Calculated properties

Crystal, Symmetry, Case, Theory, Remark, Result
Si2CGe, P3m1, "(11-20) surface, 5.2 Å film", optB88-vdW, -, density of states within about 0.2 eV of the Fermi level 0.489 states/eV per atom
HfO2, Pca21, "neutral Li interstitial, 24-atom cell, Hf-rich", PET-MAD-S 1.6 (machine-learned potential), -, defect formation energy 0.57 eV
Ru₃Ga, No. 194, "(0001)-oriented surface, thickness t = 6.5 Å", optB88-vdW, doubtful: it includes the strain energy of another functional's geometry, surface energy 1.68 J/m2
rock-salt LaTe, Fm-3m, "(001) surface, 16.2 Å film", RPBE, -, work function 2.90 eV